Calculated properties

| formula | symmetry | case | theory | remark | result |
|---|---|---|---|---|---|
| CdCuGa4O8 | F-43m | - | DFT-LDA | - | electronic DOS in a window of about ±0.4 eV centered on the Fermi energy 0.225 states/eV per atom; degree of spin polarisation around EF -92.94 %; maximum spin magnetic moment on a single atom 0.589 Bohr magnetons |
| CoPt2Ni3Si6 | P4mm | +1% biaxial strain in the (001) plane, other dimensions held | DFT (r2SCAN) | - | electronic DOS in a window of about ±0.4 eV centered on the Fermi energy 0.256 states/eV per atom |
| hexagonal LiCo6P4 | #187 | - | DFT (r2SCAN) | - | electronic DOS in a window of about ±0.4 eV centered on the Fermi energy 0.524 states/eV per atom |
| trigonal PbSi2C2Sn | #156 | -3.6% uniaxial strain along [0001] | DFT-LDA | - | electronic DOS in a window of about ±0.4 eV centered on the Fermi energy 0.263 states/eV per atom |
| PtNiSi2 | Pm | - | DFT (PBEsol) | - | electronic DOS in a window of about ±0.4 eV centered on the Fermi energy 0.288 states/eV per atom |
| monoclinic TiHfCo2Si2 | #11 | - | DFT (PBE) | - | electronic DOS in a window of about ±0.4 eV centered on the Fermi energy 0.763 states/eV per atom |
| SrMg2 Laves phase | - | - | WC | - | electronic DOS in a window of about ±0.4 eV centered on the Fermi energy 0.737 states/eV per atom |
| trigonal TaVN2 | #156 | - | DFT (r2SCAN) | - | electronic DOS in a window of about ±0.4 eV centered on the Fermi energy 0.544 states/eV per atom |
| monoclinic TiTaNbN3 | #5 | - | revPBE | - | electronic DOS in a window of about ±0.4 eV centered on the Fermi energy 0.416 states/eV per atom |
| orthorhombic Sn2CuO3 | #35 | - | DFT (r2SCAN) | - | electronic DOS in a window of about ±0.4 eV centered on the Fermi energy 0.238 states/eV per atom |
| trigonal ZrTa3Nb4N8 | #156 | - | DFT (PBE) | - | electronic DOS in a window of about ±0.4 eV centered on the Fermi energy 0.238 states/eV per atom |
| rhombohedral CoNi4Si10 | #166 | - | LAK | - | electronic DOS in a window of about ±0.4 eV centered on the Fermi energy 0.194 states/eV per atom |
| orthorhombic Ta2HfTiO8 | #71 | - | DFT (PBEsol) | - | electronic DOS in a window of about ±0.4 eV centered on the Fermi energy 0.433 states/eV per atom; degree of spin polarisation around EF 40.82 %; maximum spin magnetic moment on a single atom 0.648 Bohr magnetons |
| orthorhombic In3Na5O4 | #25 | +0.5% uniaxial strain along [010] | revPBE | doubtful | electronic DOS in a window of about ±0.4 eV centered on the Fermi energy 0.125 states/eV per atom |
| B2 MnNi | - | +2.4% biaxial strain in the (110) plane, other dimensions held | DFT (PBEsol) | not the ground state | electronic DOS in a window of about ±0.4 eV centered on the Fermi energy 0.825 states/eV per atom; maximum spin magnetic moment on a single atom 3.434 Bohr magnetons |
| orthorhombic NbW2MoSe8 | #25 | - | GFN1-xTB (tight binding) | - | electronic DOS in a window of about ±0.4 eV centered on the Fermi energy 0.306 states/eV per atom |